Simulation summary

YCu3Te3 [R-3] was studied in PBE (remark: doubtful: it includes the strain energy of another functional's geometry), where its ΔH_f equals -0.48 eV/atom.